ZrSrF₆ (Cmme) by DFT-r2SCAN → density 4.41 g/cm³, energy above competing phases -9 meV/atom, cohesive energy 5.76 eV/atom